Computed values

* OH-terminated amorphous Al2O3 (7.2 OH nm⁻²), reaction O-H* + MoOCl4 → O-MoOCl3* + HCl at a full inhibitor layer of butylphosphonic acid (bound by BuPO3H2 + OH* → PC4H10O3* + H2O; 5.4 per nm²), 1.11 nm² cell, gas at 10 Pa: transition-state theory on rev-vdW-DF2//r²SCAN+rVV10 (remark: not checked against measurements; from a constrained structure, not a true saddle; one patch of a glass that a learned potential made; the reference layer relaxed to a lower form; the slab has a lower form; with estimated vibrations) log10 of the first-order rate constant for reaction of the adsorbed species, in s⁻¹, at 400 °C -54.7
* amorphous SiO2 with 4.1 OH per nm², reaction O-[C3H9Si]* + Ir(acac)3 → O-Ir(acac)2* + [C3H9Si]acac (Ir(acac)3 = tris(acetylacetonato)iridium) at a full inhibitor layer of (dimethylamino)trimethylsilane (bound by SiMe3(NMe2) + H* → SiC3H9* + C2H7N; 2.8 per nm²), 1.45 nm² cell, gas at 10 Pa: transition-state theory on ωB97M-V//r²SCAN+rVV10 (remark: not checked against measurements; crowded by its periodic images; from a constrained structure, not a true saddle; one patch of a glass that a learned potential made; the slab has a lower form; with estimated vibrations) log10 of the first-order rate constant for reaction of the adsorbed species, in s⁻¹, at 250 °C -34.7
* OH-terminated amorphous HfO2 (6.7 OH nm⁻²), reaction O-H* + Ru(PhEt)(Et-chd) → O-Ru(Et-chd)(PhEt·H)* (Ru(PhEt)(Et-chd) = (1-ethyl-1,4-cyclohexadiene)(ethylbenzene)ruthenium), 1.19 nm² cell, gas at 10 Pa: transition-state theory on optB88-vdW//r²SCAN+rVV10 (remark: r2SCAN+rVV10 missed its lab check on sticking probabilities; a lower path may exist; crowded by its periodic images; one patch of a glass that a learned potential made; with estimated vibrations) log10 of the first-order rate constant for reaction of the adsorbed species, in s⁻¹, at 250 °C -5.2
* OH-terminated amorphous TiO2 (4.1 OH nm⁻²), reaction O-H* + MoCl5 → O-MoCl4* + HCl at a full inhibitor layer of ethanol (bound by EtOH + OH* → C2H5O* + H2O; 4.1 per nm²), less one molecule per cell,, 1.46 nm² cell, gas at 10 Pa: transition-state theory on HSE06-D3(BJ)//r²SCAN+rVV10 (remark: not checked against measurements; from a constrained structure, not a true saddle; one patch of a glass that a learned potential made; the products lie above the transition state; with estimated vibrations) log10 of the first-order rate constant for reaction of the adsorbed species, in s⁻¹, at 400 °C 5.0
* TiN (100), bare, reaction Ru(EtCp)(dmpd) → Ru(EtCp)* + dmpd* (Ru(EtCp)(dmpd) = (2,4-dimethylpentadienyl)(ethylcyclopentadienyl)ruthenium) at a full inhibitor layer of ethanol (bound by EtOH → C2H5O* + ½ H2; 6.7 per nm²), less one molecule per cell,, 1.78 nm² cell, gas at 10 Pa: transition-state theory on rev-vdW-DF2//r²SCAN+rVV10 (remark: not checked against measurements; from a constrained structure, not a true saddle; with estimated vibrations) log10 of the first-order rate constant for reaction of the adsorbed species, in s⁻¹, at 250 °C -49.6
* amorphous Si3N4 with 4.3 NH2 and 4.3 NH per nm², reaction NH2* + BuCCH → C6H9* + NH3 (BuCCH = 1-hexyne), 1.16 nm² cell, gas at 10 Pa: transition-state theory on rev-vdW-DF2//r²SCAN+rVV10 (remark: this method missed its lab check on sticking probabilities; its edge-sharing tetrahedra may be unusually reactive; one patch of a glass that a learned potential made; the slab has a lower form; with estimated vibrations) log10 of the first-order rate constant for reaction of the adsorbed species, in s⁻¹, at 250 °C -6.0
* amorphous Ta2O5 with 4.7 OH per nm², reaction MoCl5 → MoCl4* + Cl* at a full inhibitor layer of (dimethylamino)trimethylsilane (bound by SiMe3(NMe2) + H* → SiC3H9* + C2H7N; 3.9 per nm²), 1.27 nm² cell, gas at 10 Pa: transition-state theory on optB88-vdW//r²SCAN+rVV10 (remark: not checked against measurements; from a constrained structure, not a true saddle; includes a rearrangement of the surface; one patch of a glass that a learned potential made; the slab has a lower form; with estimated vibrations) log10 of the first-order rate constant for reaction of the adsorbed species, in s⁻¹, at 400 °C -12.3
* bare C54 TiSi2(001) surface, reaction HfCl4 → HfCl3* + Cl* at a full inhibitor layer of (dimethylamino)trimethylsilane (bound by SiMe3(NMe2) → SiC3H9* + C2H6N*; 1.3 per nm²), 1.57 nm² cell, gas at 10 Pa: transition-state theory on rev-vdW-DF2//r²SCAN+rVV10 (remark: not checked against measurements; from a constrained structure, not a true saddle; the inhibitors move aside, over an unknown barrier; the slab has a lower form; the top may be a constrained point on the way into the layer; with estimated vibrations) log10 of the first-order rate constant for reaction of the adsorbed species, in s⁻¹, at 250 °C 10.7
* OH-covered wurtzite CoO(0001) (5.7 bridging OH/nm²) as a model for the native oxide on Co, reaction O-H* + Ru(EtCp)2 → O-Ru(EtCp)* + EtCpH (Ru(EtCp)2 = bis(ethylcyclopentadienyl)ruthenium), 1.40 nm² cell, gas at 10 Pa: transition-state theory on optB88-vdW//r²SCAN+rVV10 (remark: r2SCAN+rVV10 missed its lab check on sticking probabilities; this method nearly closes the oxide's gap) log10 of the first-order rate constant for reaction of the adsorbed species, in s⁻¹, at 250 °C -2.6
* clean W(110) surface, reaction [C3H9O3Si]* + HfCl4 → Cl* + [C3H9O3Si]HfCl3* at a full inhibitor layer of trimethoxy(phenyl)silane (bound by SiPh(OMe)3 → SiC9H13O3* + ½ H2; 1.3 per nm²), 1.48 nm² cell, gas at 10 Pa: transition-state theory on optB88-vdW//r²SCAN+rVV10 (remark: not checked against measurements; a lower path may exist; from a constrained structure, not a true saddle; the top may be a constrained point on the way into the layer; with estimated vibrations) log10 of the first-order rate constant for reaction of the adsorbed species, in s⁻¹, at 250 °C 8.5
* bare Mo(110), reaction MoOCl4 → MoCl4* + O* at a full inhibitor layer of 3-hexyne (bound by hexyne → C6H9* + ½ H2; 3.3 per nm²), 1.54 nm² cell, gas at 10 Pa: transition-state theory on optB88-vdW//r²SCAN+rVV10 (remark: not checked against measurements; from a constrained structure, not a true saddle; the adsorbed precursor is ionized, so this holds only at about one per cell; with estimated vibrations) log10 of the first-order rate constant for reaction of the adsorbed species, in s⁻¹, at 400 °C 9.9, log10 of the forward turnover frequency in s⁻¹ at 400 °C, neglecting the reverse reaction 4.1
* clean Cu(111) surface, reaction HfCp(NMe2)3 → Hf(C5H5)(NMe2)2* + NMe2* (HfCp(NMe2)3 = (cyclopentadienyl)tris(dimethylamido)hafnium) at a full inhibitor layer of hexafluoroacetylacetone (enol) (bound by Hhfac → C5HO2F6* + ½ H2; 2.7 per nm²), 1.48 nm² cell, gas at 10 Pa: transition-state theory on optB88-vdW//r²SCAN+rVV10 (remark: not checked against measurements; from a constrained structure, not a true saddle; the inhibitors move aside, over an unknown barrier; with estimated vibrations) log10 of the first-order rate constant for reaction of the adsorbed species, in s⁻¹, at 250 °C -16.1
* Si(100)-(2×1), with one H on each dimer atom, reaction butanal → C4H8O(H)* (in which the surface's Si-H bond parts, with what it took from the surface in brackets), 1.18 nm² cell, gas at 10 Pa: transition-state theory on rev-vdW-DF2//r²SCAN+rVV10 (remark: this method missed its lab check on sticking probabilities; with estimated vibrations) log10 of the first-order rate constant for reaction of the adsorbed species, in s⁻¹, at 250 °C 0.5
* hydroxylated (-111) surface of monoclinic ZrO2, with 4.5 bridging OH groups per nm², reaction HfCp2Me2 → Hf(C5H5)2Me* + Me* (HfCp2Me2 = bis(cyclopentadienyl)dimethylhafnium), 1.33 nm² cell, gas at 10 Pa: transition-state theory on rev-vdW-DF2//r²SCAN+rVV10 (remark: this method missed its lab check on sticking probabilities; a lower path may exist; includes a rearrangement of the surface; with estimated vibrations) log10 of the first-order rate constant for reaction of the adsorbed species, in s⁻¹, at 250 °C 6.4
* clean Ru(0001) surface, reaction Si(OH)(OtBu)3 → Si(OH)(OtBu)2* + OtBu* (Si(OH)(OtBu)3 = tris(tert-butoxy)(hydroxy)silane), 1.01 nm² cell, gas at 10 Pa: transition-state theory on rev-vdW-DF2//r²SCAN+rVV10 (remark: this method missed its lab check on sticking probabilities; crowded by its periodic images) log10 of the first-order rate constant for reaction of the adsorbed species, in s⁻¹, at 250 °C 6.7
* AlN(0001) surface terminated by NH2 on three quarters of the top Al and by NH3 on the remaining quarter, reaction N-H* + MoOCl4 → N-MoCl4(OH)*, 1.00 nm² cell, gas at 10 Pa: transition-state theory on optB88-vdW//r²SCAN+rVV10 (remark: r2SCAN+rVV10 missed its lab check on sticking probabilities; an electron probably moves on adsorption; other bonds change too; the adsorbed molecule is an ion; the polar slab has an unscreened field; with estimated vibrations) log10 of the first-order rate constant for reaction of the adsorbed species, in s⁻¹, at 250 °C 0.0
* model Ru native oxide: disordered RuO2 overlayer on Ru(0001), 3.8 OH per nm², reaction BuPO3H2 → O2P(OH)Bu* + H* (by O-H scission; BuPO3H2 = butylphosphonic acid), 1.57 nm² cell, gas at 10 Pa: transition-state theory on optB88-vdW//r²SCAN+rVV10 (remark: r2SCAN+rVV10 missed its lab check on sticking probabilities; a lower path may exist; a lower, reacted state exists; a structure isn't fully relaxed; its electronic state is in doubt; one patch of a glass that a learned potential made) log10 of the first-order rate constant for reaction of the adsorbed species, in s⁻¹, at 250 °C 10.0